DFT results

DFT-r2SCAN run on Fe2PdP (Cmcm) finished: closest Fe–P contact distance = 2.32 angstrom, closest Pd–P contact distance = 2.45 angstrom
DFT-r2SCAN run on AcK2O5Rh (Immm) finished: Rh 4d contribution to N(EF) in states per eV per Rh atom = 0.57, Ac 6d contribution to N(EF) in states per eV per Ac atom = 0.031, Ac 5f contribution to N(EF) in states per eV per Ac atom = 0.007, O 2p contribution to N(EF) in states per eV per O atom = 0.12
r2SCAN+rVV10 run on C9H4FeN2O4 (P2_1/c) finished: elastic modulus c46 = 5.4 GPa
DFT-r2SCAN run on Y3InN2 (P63/mmc) finished: enthalpy of formation = -1.47 eV atom⁻¹
r2SCAN+rVV10 run on Cs4HgAs2 (R-3m) finished: pressure coefficient of the band gap dE_g/dP = 126 meV/GPa, calculated slope of Eg versus the natural logarithm of volume = -1.79 eV, calculated hydrostatic deformation potential of the lowest direct gap (dE/d ln V) = -2.70 eV, K = 14.2 GPa
DFT-r2SCAN run on Au2Ga2Zn (P-3m1) finished: 5d-projected electron count per Au site in the occupied bands = 9.6, EF-referenced center of mass of the occupied Au 5d partial DOS = -5.84 eV, 3d-projected electron count per Zn site in the occupied bands = 10, EF-referenced center of mass of the occupied Zn 3d partial DOS = -8.12 eV, 4s-projected electron count per Ga site in the occupied bands = 1.3, EF-referenced center of mass of the occupied Ga 4s partial DOS = -6.90 eV
DFT-r2SCAN run on MgRh2Al10 (Cmcm) finished: Im ε_inter at ħω = 0.5 eV = 66, Im ε_inter at ħω = 0.75 eV = 66, Im ε_inter at ħω = 1 eV = 54, Im ε_inter at ħω = 1.25 eV = 43, Im ε_inter at ħω = 1.5 eV = 41, Im ε_inter at ħω = 2 eV = 40
DFT-r2SCAN run on Ni2PtZr (Cmcm) finished: average net Bader charge per Zr atom = 1.75 e, average net Bader charge per Ni atom = -0.28 e, average net Bader charge per Pt atom = -1.19 e
DFT-r2SCAN run on CuIr3Ti4 (Fmmm) finished: average net Bader charge per Ti atom = 1.48 e, average net Bader charge per Ir atom = -1.79 e, average net Bader charge per Cu atom = -0.54 e
DFT-r2SCAN run on Ca4PdZn (P4/mmm) finished: closest Ca–Pd contact distance = 3.07 angstrom, closest Ca–Zn contact distance = 3.13 angstrom
DFT-r2SCAN run on Ti3NS3 (P21/m) finished: real dielectric function ε1(633 nm) = 4.9, ε2 at 633 nm = 13
r2SCAN+rVV10 run on Ba2GaSe4 (P2_1/c) finished: ΔE(VB1–VB2) = 0.00 eV